Calculated properties

With HSE, we obtain for the Cu3Ti-type SnCu3 (001) surface (14.3 Å film) a DOS within ~0.2 eV of E_F of 0.269 states/eV per atom.

With optB88-vdW, we obtain for Hf(Sc) in Zn2AgSc (space group Fm-3m, no. 225) (1 in 8) (remark: doubtful: it includes the strain energy of another functional's geometry) a ΔE_sub of 0.7 eV.

Calculations on neutral V(N) (site 3 of 3) in ZrHf4C2N3 (space group I4mm, no. 107) (50-atom cell, from the pure elements) with HSE (remark: doubtful: it includes the strain energy of another functional's geometry) yield a defect formation energy of 3.3 eV.

With HSE12s, we obtain for Sn(Sb) in Pt7MgSb2P2 (space group C2/m, no. 12) (1 in 8) a DOS within ~0.4 eV of E_F of 0.344 states/eV per atom.

With r²SCAN, we obtain for neutral Sc(Ag) (14-fold site) in AlAg4Sc5 (space group P4/mmm, no. 123) (40-atom cell) a DOS within ~0.4 eV of E_F of 0.883 states/eV per atom.

Calculations on Ag(Ta) in D022 Al3Ta (space group I4/mmm, no. 139) (1 in 9) with GGA-PBEsol yield a DOS within ~0.4 eV of E_F of 0.238 states/eV per atom.

Calculations on Ta2BaAs2O11 (space group R-3m, no. 166) with GGA-PBEsol yield a c13 of 38.55 GPa, a c33 of 96.92 GPa, a c44 of 45.38 GPa and a ν_VRH of 0.253.

With LDA, we obtain for the CuZr4C2N (11-20) surface (space group R-3m, no. 166) (8.2 Å film) (remark: doubtful: it includes the strain energy of another functional's geometry) a surface formation energy of 2.7 J/m2.

With mBEEF, we obtain for Sn(In) (site 3 of 5) in Ga2In5P7 (space group P1, no. 1) (1 in 10) (remark: doubtful: it includes the strain energy of another functional's geometry) a ΔE_sub of 1.5 eV.

With GGA-PBEsol, we obtain for a film with its surfaces parallel to the (100) planes of In2CuPd8 (about 13 Å thick (on the ordered crystal's own axes), with Sn for the outermost In) a mean distance to the closest neighbouring atom of 2.655 Å, a thickness between the outermost atoms of 12.18 Å and a nearest-neighbour distance from a substitution site to the rest of the slab of 2.624 Å.

With GGA-PBEsol, we obtain for the Ga4Au2Sc3 (001) surface (space group C2/m, no. 12) (21.9 Å film) a theoretical band gap of 0.0 eV.

Calculations on the Ni2TiSc (110) surface (space group P4/mmm, no. 123) (8.5 Å film) with GGA-PBEsol yield a theoretical band gap of 0.0 eV.

With r²SCAN, we obtain for W substituting for Al (4-fold site) in Ca2Al2O5 (space group Ima2) (1 in 8) a theoretical HOMO-LUMO gap of 0.920 eV.

With r²SCAN+rVV10, we obtain for Cu3CaSi2Ge2O12 (space group C2/m, no. 12) (remark: doubtful) a hole eff. mass (directional harmonic avg.) of 4.855 mₑ.

Calculations on Sb(Hg) in zinc blende HgTe (12.5% Sb) with HSE yield a theoretical HOMO-LUMO gap of 0.000 eV.

With GGA-PBEsol, we obtain for CdZn2CuSc3Si2 (space group Amm2, no. 38) a spectral reflectance at 589 nm of 55.66 %, a n(589 nm) of 3.780, an extinction coefficient κ (λ = 589 nm) of 3.355, a n(193 nm) of 1.107 and an extinction coefficient κ (λ = 193 nm) of 2.445.

Calculations on the In6La (101) surface (space group P4/nbm, no. 125) (7.8 Å film) with MS-PBEl (remark: doubtful) yield a DOS within ~0.2 eV of E_F of 0.429 states/eV per atom.

With r²SCAN+rVV10, we obtain for the Ga3RhCa3Ge2 (10-10) surface (space group P-62m, no. 189) (17.8 Å film) a DOS within ~0.2 eV of E_F of 0.581 states/eV per atom.

Calculations on the Fe2CaSi2 (101) surface (space group I4/mmm, no. 139) (3.6 Å film) with r²SCAN yield a DOS within ~0.2 eV of E_F of 0.660 states/eV per atom and a max. atomic spin moment m_s of 2.360 μB.

With GGA-PBEsol, we obtain for Cu7Ag (space group P2/m, no. 10) a DOS within ~0.4 eV of E_F of 0.293 states/eV per atom.

Calculations on GaInAl4P4As2 (space group Cm, no. 8) with r²SCAN yield a hole eff. mass (directional harmonic avg.) of 0.295 mₑ and an enthalpy of mixing ΔH_mix from the Cm end members In5GaP4As2 and Al5GaP4As2 of 5.529 meV per atom.

Calculations on Cd substituting for Cu in CuIn2PSe2 (space group I-4m2) (1 in 5) with r²SCAN+D3(BJ) yield a ΔE_sub of 0.2 eV.

Calculations on the Nb3TiC2N2 (100) surface (space group I4/mmm, no. 139) (10.9 Å film) with HSE yield a DOS within ~0.2 eV of E_F of 0.316 states/eV per atom.

With GGA-PBEsol, we obtain for F substituting for O (site 3 of 3) in Ca3ZnO4 (space group Pmn21) (1 in 16) a theoretical widest gap in the density of states around E_F of 2.192 eV and a theoretical HOMO-LUMO gap of 0.000 eV.